DFT results

Crystal; Symmetry; Case; Method; Formation enthalpy [eV/atom]; measured
2H-NbS₂; -; ISPIN = 1; r2SCAN+D4; -1.22; NbS2 (phase not stated): formation enthalpy -356 kJ/mol (298.15 K)
MgTi₃N; Pm-3m; -; r2SCAN meta-GGA; -0.78; -
A15 Zr₃Au; Pm-3n; -; r2SCAN meta-GGA; -0.38; -
tetragonal Nb₃Si; -; -; r2SCAN+rVV10; -0.49; -
cubic double perovskite Ba₂CaOsO₆; -; -; r2SCAN meta-GGA; -2.53; -
ordered Mg₀.₂Zn₀.₈O; P3m1; -; r2SCAN+rVV10; -1.91; -
Li2SrGeS4; I-42m; -; HSE06+D3; -1.47; -
KMo3Se3; P63/m; -; r2SCAN meta-GGA; -0.84; -
cubic perovskite EuTiO₃; -; -; r2SCAN+rVV10; -3.53; -
B2 CoGa; Pm-3m; -; r2SCAN meta-GGA; -0.19; formation enthalpy -71 kJ/mol, or -0.37 eV/atom (B2)
Gd₁₁Al₂₀SbO₄₈; F222; -; r2SCAN meta-GGA; -3.43; -
KZn(HPO₄)(H₂PO₄)·H₂O; P-1; -; r2SCAN+rVV10; -1.84; -
RbBiCl₄; Cmc2₁; -; r2SCAN+rVV10; -1.61; -
Mn5V4O12; C2/c; -; r2SCAN+U; -2.29; -
CdTi₂O₅; Cmcm; -; r2SCAN meta-GGA; -2.79; -
Ti₆Nb₁₇MoO₃₆; P1; -; r2SCAN meta-GGA; -2.76; -
Pd₇TlGe₂; C2/m; -; r2SCAN meta-GGA; -0.37; -
YRh₂Ge₂; I4/mmm; -; r2SCAN meta-GGA; -0.96; -
Hg₂CdSeS₂; Cmc2₁; -; r2SCAN meta-GGA; -0.40; -
BaCaSn; Pnma; -; HSE06 hybrid DFT; -0.77; -
D019 Fe₃Ge; P6₃/mmc; -; r2SCAN meta-GGA; -0.04; -
CsFeO₂; Fd-3m; -; r2SCAN+U; -1.76; -
Ca2Mg2As2O; I4/mmm; -; r2SCAN+rVV10; -1.77; -
Ta₂Nb₃B₆; Cmmm; -; r2SCAN meta-GGA; -0.85; -
Mn₇Fe; P4/mmm; -; r2SCAN meta-GGA; 0.04; -
NdMn₂Ge₂; I4/mmm; -; r2SCAN meta-GGA; -0.62; -
Sr₂AuGe₂; C2/m; -; DFT-LDA; -0.72; -
SrCa₆O(PO₄)₄; R-3m; -; r2SCAN meta-GGA; -3.16; -
NiSe; P4₂/m; -; r2SCAN+rVV10; -0.23; NiSe (phase not stated): formation enthalpy -14.1 kcal/mol (298 K)
MgCdSi₂As₄; I-4; -; HSE06 hybrid DFT; -0.29; -
NaPt₄S₈; R-3m; -; r2SCAN+rVV10; -0.51; -
YAgS₂; R3m; -; HSE06 hybrid DFT; -1.51; -